Calculated properties

[Mn(H2O)6]2+ = [Mn(OH)(H2O)5]+ + H+ (aqueous) was studied in ωB97M-V/SMD//B3LYP-D4 with 12 explicit outer waters (remark: this method missed its lab check; the method's mean absolute error on like measurements is 1.6 log units), where its ionisation constant pKa at 25 °C equals 7.8 and its standard Gibbs energy of reaction (Δ_rG°) at 25 °C equals 44.6 kJ mol⁻¹.
the gas-phase reaction e + HfF3Cl → HfF2Cl + F⁺ + 2e was studied in PBE0-D3(BJ)//ωB97X-D3(BJ) (remark: not checked against measurements), where its thermodynamic energy threshold E_thr at 0 K equals 24.18 eV.
Be-doped rock-salt MgO (4 Be replacing Mg in 16 formula units) ((111)-oriented film, -2% biaxial epitaxial strain, one SQS supercell, P1 symmetry, a_pc ≤ b_pc ≤ c_pc) was studied in r²SCAN+rVV10 (remark: not checked against measurements; for one orientation of the dopants; includes local shifts around the defects), where its mean Mg polar displacement along the a axis equals 0.030 angstrom, its mean polar off-centring of magnesium along the b axis equals 0.041 angstrom, its average Mg polar off-centering along c equals 0.017 angstrom and its P_ionic from formal oxidation states equals 37.3 μC/cm².
A nearest-neighbor B_Si–V_Si pair in zinc-blende Si0.5Ge0.5 (chemically ordered alloy, most stable configuration at every charge state) was studied in DD-r²SCAN (remark: not checked against measurements), where its relaxation volume in charge state 0 equals -23.5 Å³, its minimum dE_f/dε over defect orientations for biaxial tensile strain in the (001) plane, charge state 0 equals 149 meV/%, its maximum dE_f/dε over defect orientations for biaxial tensile strain in the (001) plane, charge state 0 equals 197 meV/%, its lowest slope of formation energy vs. tensile strain among defect orientations, uniaxial stress along [110], charge 0 equals 41 meV/% and its highest slope of formation energy vs. tensile strain among defect orientations, uniaxial stress along [110], charge 0 equals 149 meV/%.
Within HSE06 (relaxed in HSE06), F on O's site in amorphous In-Ga-Zn oxide (In:Ga:Zn = 1:4:1) (at an O site originally bonded to Ga at 1.85 Å, Ga at 1.90 Å, Ga at 2.13 Å, Zn at 2.20 Å) (remark: a learned potential made the glass; not checked against measurements; one site in one model) is found to have an energy of the oxygen vacancy filling reaction with half a molecule of F2 (defect charge 0 unfilled and +1 filled, Fermi level at the conduction band minimum, negative if favoured) of -4.21 eV and an energy of the oxygen vacancy filling reaction with half a molecule of F2 (defect charge +2 unfilled and +1 filled, Fermi level at the conduction band minimum, negative if favoured) of -4.43 eV.
tetragonal (P42/nmc) Hf0.5Zr0.5O2 with Gd on 6.25% of the cation sites and compensating vacancies on 1.56% of the O sites (clamped to the polar phase's (001) plane at -1% biaxial strain, in its own lowest orientation, one quasi-random Hf15Zr15Gd2O63 cell) was studied in HSE06 on r²SCAN+rVV10 geometries (remark: not checked against measurements; the tetragonal cell is distorted, and is tetragonal only on average; 4f levels left out), where its calculated E_gap (counting any defect levels) equals 5.72 eV.
Within B2GP-PLYP-D3(BJ)//ωB97X-D3(BJ), the dipolar dissociation (DD) channel e⁻ + CHFClBr → F⁻ + [CHClBr]⁺ + e⁻ (gas phase) (remark: not checked against measurements) is found to have a thermodynamic energy threshold E_thr at 0 K of 9.29 eV.
Within r²SCAN, an O vacancy with added Cl near the interface of amorphous Al2O3 on bixbyite In2O3(001) (0.1 Å into the amorphous Al2O3 from interface 1) (remark: one site in one model; a nearby site is lower; a lower state of another sort isn't counted; a lower structure may be missing; not checked against measurements) is found to have a binding energy relative to an isolated Cl atom (positive when bound) with the Fermi level at the valence band maximum of bixbyite In2O3 of 0.36 eV, a Cl binding energy relative to the gas-phase atom (positive when bound, E_F midway between the VBM and CBM of bixbyite In2O3) of 1.20 eV and a binding energy relative to an isolated Cl atom with the Fermi level at the conduction band minimum of bixbyite In2O3 (positive = bound) of 2.03 eV.
Within RPBE//rev-vdW-DF2, SiCl2 adsorbed on the Mo(110) surface precovered with 14.3 × 10^14 Si atoms/cm² (in-plane cell area 1.12 nm²) (remark: the same calculation in rev-vdW-DF2 missed its lab check on clean surfaces; the surface itself rearranges; the layer rearranges into a higher form than its reference, and a lower one may exist) is found to have a chemisorption or physisorption energy (negative if bound) of -0.98 eV and a change in adsorbate binding energy from the clean surface (positive = weakened, negative = strengthened) of 1.13 eV.
wurtzite Zn0.67Mg0.33O with Ce on 4.17% of the cation sites and compensating vacancies on 4.17% of the cation sites (stress-free, one quasi-random Zn28Mg16Ce2O48 cell) was studied in HSE (remark: not checked against measurements), where its piezoelectrically stiffened longitudinal sound velocity along the c axis equals 6.04 km/s.
the gas-phase dissociation ZnEt(NH2) → ZnEt + NH2 was studied in CCSD(T)//ωB97X-D3(BJ) (remark: not checked against measurements), where its dissociation energy at 0 K equals 3.69 eV.
Within r²SCAN+rVV10, rutile-phase TiO2 (-3% biaxially strained (110) film, Imma structure) (remark: not checked against measurements; functionals give different space groups) is found to have a strain energy referenced to the fully relaxed, stress-free cell of 113.6 meV per formula unit and a ½(σ_11 + σ_22) in the film plane (positive when tensile) of -19.8 GPa.
Within r²SCAN+rVV10, the etch step (*O)2SiF2 + NH3(g) → (*O)SiF2(NH2) + *OH (NH3 breaking the Si-O back bond) on SiO2(0001) (α-quartz, 9.7 geminal SiOH/nm²) (simulation cell of 1.44 nm²) is found to have an energy of the highest occupied state of the initial slab, referenced to vacuum of -8.17 eV, an energy of the lowest unoccupied state of the initial slab, referenced to vacuum of -1.95 eV and a μ_⊥(TS) − μ_⊥(initial surface) per cell, positive toward the vacuum of 0.25 e Å.
Within harmonic transition-state theory on optB88-vdW//rev-vdW-DF2, the reaction cyclo[CH(SiH)CHCHCHCH]* → cyclo[CH(Si)CHCHCHCH]* + H* on Si-terminated hexagonal MoSi2(10-11) (remark: the same calculation in rev-vdW-DF2 missed its lab check on barriers) is found to have a log10 of the rate constant of the forward reaction in s⁻¹ at 200 °C of 11.4, a log10 of the rate constant of the forward reaction in s⁻¹ at 300 °C of 11.7, a log10 of the rate constant of the forward reaction in s⁻¹ at 400 °C of 11.8 and a log10 of the backward rate constant in site⁻¹ s⁻¹ at 300 °C and unit coverages of 7.6.
Within optB88-vdW on rev-vdW-DF2 geometries, an ordered monolayer of the alcohol C18H38O (R-OH → RO* + ½ H2, R = octadecyl) on clean tungsten (110) surface (coverage 4.04 molecules nm⁻², 2 per surface cell) (remark: not checked against measurements; noisy by about 0.05 eV) is found to have a work function of the bare surface of 5.07 eV.
Within r²SCAN ΔSCF on r²SCAN+rVV10 geometries, a surface O atom (bonded to Ga and In, and to Mg of the adsorbate; 0.1 Å below the adsorbate-free surface's top heavy atom) beside intact adsorbed MgCp2 on bare amorphous InGaZnO4 (coverage 0.86 per nm²) (remark: its lab check passed, but had no case like this; one small patch, and a learned potential made the glass; partly dissociated, with a bond stretched by over 18%; at best metastable, as a reacted form is lower) is found to have an E_B(O 1s) (adsorbate-free surface E_vac = 0, calibrated to one experimental line) of 536.23 eV, an O 1s binding energy shift relative to the substrate peak of 0.19 eV, an O 1s CLS in the initial-state approximation, relative to the substrate peak of -0.10 eV and an O 1s final-state shift vs. the substrate line of 0.29 eV.
Within TASK on r²SCAN geometries, crystalline InGaZnO4 (R3m) at a substitutional Si doping level of 3.1×10²¹/cm³ (Ga-site fraction 25%) (layered Ga/Zn ordering, periodically repeated neutral impurities, r2SCAN lattice of the pure host crystal, spin-orbit coupling not included) (remark: the same calculation in HSE06 missed its lab check) is found to have a calculated E_g(charged) − E_g(neutral) for the undoped host with as many extra electrons in jellium of -0.074 eV, a shift of the absorption edge to higher energy in the dopant-free host with the same number of extra electrons in jellium of 1.866 eV, an optical effective mass of the undoped host with the same number of electrons added in a jellium background of 0.649 m_0 and a bare plasma energy of the jellium-doped host at the same electron density of 2.55 eV.
Within rev-vdW-DF2, the reaction Si2H6* → 2 SiH3* on Si-terminated Mo3Si(110) (remark: this method missed its lab check; an earlier saddle may be higher) is found to have an apparent activation energy relative to the gas-phase reactant of -1.62 eV.
A nearest-neighbor B_Si–Ge_Si pair in c-Si (charge -1, atom: B with 3 Si at 2.07 Å and 1 Ge at 2.15 Å, part of the defect) was studied in r²SCAN ΔSCF (remark: such values missed their lab check, which had only other elements; one k-point can split like atoms by about 0.3 eV), where its B 1s core-level shift with respect to B_Si in the -1 charge state equals 0.08 eV, its initial-state B 1s binding-energy shift with respect to the B_Si defect with charge -1 equals 0.12 eV and its final-state component of the B 1s CLS (vs. B_Si with q = -1) equals -0.04 eV.
The I2-type BSF on (0001) in hexagonal InN [P63mc] (2×10²⁰ h⁺/cm³ in the valence band) was studied in r²SCAN (remark: not checked against measurements), where its planar fault energy equals 82.8 mJ/m².
Ta(NH)Cl4(ads) → TaNCl4(ads) + H(ads) on ε-TaN(10-11) (N termination) was studied in harmonic transition-state theory on RPBE//rev-vdW-DF2 (remark: the barrier may be far too high, as the path may not begin at the reactant's lowest pose), where its log10 of the backward rate constant in site⁻¹ s⁻¹ at 300 °C and unit coverages equals -4.8.
a free-standing (001) film of 6 cation layers cut from monoclinic (P21/c) Hf0.5Zr0.5O2 (Hf and Zr in alternate planes, with 1 × (O added as a peroxide) on each face per 27 Å² cell) was studied in LDA on r²SCAN+rVV10 geometries (remark: not checked against measurements), where its surface energy γ (mean of both faces, relative to the crystal and free O2 at 0 K) equals 1.67 J m-2, its energy with respect to the bulk monoclinic (P21/c) phase and isolated O2 at 0 K equals 463.6 meV per cation, its E(parent bulk) − E(monoclinic P21/c bulk) equals 0.3 meV per cation, its oxygen adsorption energy E_ads per adatom in the peroxo configuration, with respect to the clean film and O2 (exothermic if negative) equals -0.385 eV and its magnitude of the vacuum-level step across the film equals 0.31 eV.
the gas-phase reaction SCl → S + Cl was studied in ωB97M-V//PBE0-D3(BJ) (remark: not checked against measurements), where its DH_298 (bond dissociation enthalpy) equals 292.0 kJ mol⁻¹, its Δ_rG (298 K, 1 bar) equals 263 kJ mol⁻¹, its Δ_rG (500 K, 1 bar) equals 243 kJ mol⁻¹ and its Δ_rG (700 K, 1 bar) equals 222 kJ mol⁻¹.
A Ga atom (bonded to 4 O; 3.52 Å from the defect) at an O vacancy (charge 0; the missing O was bonded to 2 Ga and 1 Zn; nearest metals Ga at 1.5 Å, Ga at 1.6 Å, Zn at 2.1 Å, Zn at 3.4 Å and Ga at 3.5 Å) in amorphous InGaZnO_x (In/Ga/Zn molar ratio 1/2/1) was studied in LAK on r²SCAN geometries (remark: such values missed their lab check; a learned potential made the glass), where its ⁷¹Ga quadrupolar coupling constant C_Q equals 20.3 MHz.
the aqueous-phase complex formation equilibrium [Ru(H2O)6]³⁺ + H2NSO3⁻ ⇄ [Ru(H2NSO3)(H2O)5]²⁺ + H2O (ligand, in any protonation state: sulfamate) was studied in ωB97M-V/SMD//B3LYP-D4 with 12 explicit outer waters (remark: this method missed its lab check; the method's mean absolute error on like measurements is 1.8 log units), where its log10 K_assoc at T = 25 °C equals 4.8 and its standard Gibbs energy of reaction (Δ_rG°) at 25 °C equals -27.1 kJ mol⁻¹.
The reaction H2 → H* + H* on (0001) surface of ruthenium with all fcc hollow sites occupied by hydrogen atoms (A = 1.01 nm² per cell) was studied in rev-vdW-DF2//r²SCAN+rVV10 (remark: not checked against measurements; the product is barely a minimum), where its energy change of reaction from isolated reactants to adsorbed products equals 0.80 eV.
The step along [011] on the (100) surface of Rh [Fm-3m] (unreconstructed, one layer high, from the vicinal (3 -1 1) surface with terraces 4.0 Å wide) was studied in r²SCAN+rVV10 on rescaled PBEsol geometries (remark: this method missed its lab check), where its ledge formation energy per edge repeat unit equals 242 meV and its formation energy per unit length of step edge equals 90.0 meV/Å.
the gas-phase dissociation BBr3(OMe2) → BBr2(OMe2) + Br was studied in CCSD(T)//ωB97X-D3(BJ) (remark: not checked against measurements), where its dissociation energy at 0 K equals 4.05 eV.
the perovskite modification of BaTiO3 (P4mm film in (001) orientation, in-plane lattice locked to SrVO3, pseudocubic axes labeled so that a ≤ b) was studied in DFT-LDA (remark: not checked against measurements), where its mean Ti polar displacement along the a axis equals 0.000 angstrom, its mean polar off-centring of titanium along the b axis equals 0.000 angstrom and its average Ti polar off-centering along c equals 0.283 angstrom.
An O atom (bonded to 1 Ga and 3 Zn at 1.87 to 2.26 Å) in amorphous In-Ga-Zn oxide (In:Ga:Zn = 3:1:2) (defect-free, quenched sample 5) was studied in HSE06 on r²SCAN geometries (remark: such values missed their lab check; a learned potential made the glass), where its ¹⁷O quadrupolar coupling constant C_Q equals -4.02 MHz.
Within RPBE//rev-vdW-DF2, the reaction 3 Ir(CH2CHCH2)3(g) + 5 SiH3CH3(g) → Ir3Si5(s) + 9 CH3CHCH2(g) + 5/2 C2H4(g) + 11/2 H2(g) (remark: this method missed its lab check, putting depositions too far uphill) is found to have an electronic contribution to the reaction energy of -8.31 eV, a Δ_rG at 200 °C, p_i = 1 bar for every gas of -14.74 eV, a Δ_rG at 300 °C, p_i = 1 bar for every gas of -16.05 eV and a Δ_rG at 400 °C, p_i = 1 bar for every gas of -17.35 eV.
Within r²SCAN-D4//ωB97X-D3(BJ), the Br-loss channel forming SnBr2I⁻ in DEA to gaseous SnBr3I (remark: not checked against measurements) is found to have a thermodynamic energy threshold E_thr at 0 K of -1.00 eV.